Computed values

Within r²SCAN, VNiRuAl [F-43m] is found to have an occupation n_3p per Al atom of 2.5 and an occupied Al 3p band centre relative to E$_F$ of -3.81 eV.
Within r²SCAN, Cs$_8$Au$_5$I [I-4] is found to have an occupation n_5p per Cs atom of 6.0, an occupied Cs 5p band centre relative to E$_F$ of -10.90 eV, an occupation n_5d per Au atom of 9.9, an occupied Au 5d band centre relative to E$_F$ of -4.29 eV, an occupation n_5p per I atom of 5.7 and an occupied I 5p band centre relative to E$_F$ of -4.65 eV.
Within r²SCAN, Mg$_8$Au$_2$Ga$_3$ [Cmmm] is found to have an occupation n_5d per Au atom of 9.8, an occupied Au 5d band centre relative to E$_F$ of -5.27 eV, an occupation n_4s per Ga atom of 1.6, an occupied Ga 4s band centre relative to E$_F$ of -6.07 eV, an occupation n_4p per Ga atom of 3.3 and an occupied Ga 4p band centre relative to E$_F$ of -2.42 eV.
BaMgGa$_2$Sn$_2$ [P-3m1] was studied in r²SCAN, where its occupation n_5s per Sn atom equals 1.5, its occupied Sn 5s band centre relative to E$_F$ equals -7.27 eV, its occupation n_5p per Sn atom equals 3.1 and its occupied Sn 5p band centre relative to E$_F$ equals -2.84 eV.